Calculated properties

Crystal  Symmetry  System  Theory  Remark  Result
4H-CSi  -  C-site vacancy (VC), at the k site of C, total magnetic moment 1 μ_B for q = -1 and 0 μ_B for q = -2  HISS  one charge is never the lowest (negative U); this level is far from its measurements  mass-weighted displacement ΔQ between the charge states (-1/-2) 2.87 amu^½ Å; largest displacement of an atom between the charge states (-1/-2) 0.42 Å
gaseous Fe(dmbd)(CO)2⁻  -  doublet, anion of: dicarbonyl(2,3-dimethylbutadiene)iron  ωB97X-D3(BJ)  -  zero-point energy 4.323 eV
orthorhombic antipolar Hf0.5Zr0.5O2 (space group No. 61, Pbca) containing calcium on 3.12% of its cation sites and charge-balancing oxygen vacancies on 1.56% of its O sites  -  in-plane lattice fixed to the polar phase's (001) plane at +1% biaxial strain, most stable orientation of this phase, one Zr16Hf15CaO63 special quasirandom structure  HSE06 on r²SCAN+rVV10 geometries  not checked against measurements  highest filled level relative to the polar Pca21 film's (aligned at the anions) -0.12 eV; lowest empty level relative to the polar Pca21 film's (aligned at the anions) 0.28 eV
pair of neutral Cu and Kr atoms in vacuum  -  lowest electronic state found, unrestricted calculation  scalar-relativistic Hartree-Fock  unlike r2SCAN's  net number of unpaired spins (0.25 Å apart) 3; net number of unpaired spins (0.4 Å apart) 3
amorphous TiO2 surface with an OH density of 4.1 nm⁻²  -  reaction O-H* + TiCl4 → O-TiCl3* + HCl at a full inhibitor layer of bis(dimethylamino)dimethylsilane (bound by SiMe2(NMe2)2 + H* → SiC4H12N* + C2H7N; 2.0 per nm²), 1.46 nm² slab cell, gas phase at 10 Pa  transition-state theory on optB88-vdW//r²SCAN+rVV10  not checked against measurements; from a constrained structure, not a true saddle; one patch of a glass that a learned potential made; the products lie above the transition state; with estimated vibrations  Arrhenius activation energy of the reaction from the adsorbed state (250 °C) 0.25 eV; log10 of the rate constant of the reaction from the adsorbed state in s⁻¹ (250 °C) 9.3; log10 of the reaction probability per collision (250 °C) -4.1
Pt(CO)⁻ formation from gaseous Pt(CO)2 by electron-induced dipolar dissociation with loss of CO⁺  -  -  r²SCAN-D4//ωB97X-D3(BJ)  not checked against measurements  thermochemical threshold energy at 0 K 14.85 eV
gaseous BMe(NH2)2  -  name: diamino(methyl)borane  CCSD(T)//ωB97X-D3(BJ)  -  vertical ionization energy 9.31 eV
oxygen atom transfer between CuCl and N2O to give CuOCl and N2 in the gas phase  -  -  r²SCAN-D4//ωB97X-D3(BJ)  the same calculation in ωB97M-V missed its lab check on activation energies; spin-contaminated  activation enthalpy at 298 K (from separated reactants, singlet path) 39.3 kJ/mol
Al3Sc  Pm-3m  free-standing (110) slab, 0.72 nm thick,, 5 atomic planes, Al termination on each side, ordered F adsorption on the top surface at 4.2 atoms nm⁻², [001] transport at 300 K, from projections onto atom-centered spheres  DFT-r2SCAN  -  share of the ballistic conductance (on the adsorbed F) 1.3 %; share of the ballistic conductance (layer 1 from the top, Al) 8.9 %; share of the ballistic conductance (layer 2 from the top, Al/Sc) 38.5 %; share of the ballistic conductance (layer 3 from the top, Al) 7.2 %; share of the ballistic conductance (layer 4 from the top, Al/Sc) 31.2 %; share of the ballistic conductance (layer 5 from the top, Al) 12.8 %
Os  P6_3/mmc  diffusion of interstitial O, fastest direction: [001], at 1 bar H2O and 1 bar H2, dilute limit, compound formation neglected  r²SCAN+rVV10 + harmonic transition-state theory on rescaled r²SCAN geometries and vibrations  the same calculation in r2SCAN missed its lab check on diffusivities; reaching this path from the most stable site may cost more  log10 of the permeability in atoms/(m s) (100 °C) -66.1; log10 of the permeability in atoms/(m s) (400 °C) -27.7; log10 of the permeability in atoms/(m s) (800 °C) -9.8
hydroxylated α-cristobalite SiO2(101) (single silanols, 4.9 OH/nm²)  -  O atom (in CH3Cl2HfO; bonded to C and Hf; accepting an H bond from O) of the adsorbed product of the step O-HfCl3* + MeOH → O-HfCl2(OMe)* + HCl (earlier: HfCl4 binds at O-H and loses Cl as HCl), surface coverage 0.61 nm⁻²  r²SCAN ΔSCF on r²SCAN+rVV10 geometries  not checked against measurements; the product may have lower forms  core-level O 1s binding-energy shift (relative to O bonded to H and C in gaseous MeOH) -1.67 eV; initial-state part of the O 1s shift (relative to O bonded to H and C in gaseous MeOH) 0.69 eV; final-state (screening) part of the O 1s shift (relative to O bonded to H and C in gaseous MeOH) -2.36 eV
gas-phase reaction Si(CH2Ph)(OMe)3 → Si(OMe)3 + CH2Ph  -  -  ωB97M-V//PBE0-D3(BJ)  -  bond dissociation enthalpy at 298 K 364.4 kJ/mol; Gibbs energy of reaction at 298 K and 1 bar 307 kJ/mol; Gibbs energy of reaction at 500 K and 1 bar 265 kJ/mol; Gibbs energy of reaction at 700 K and 1 bar 224 kJ/mol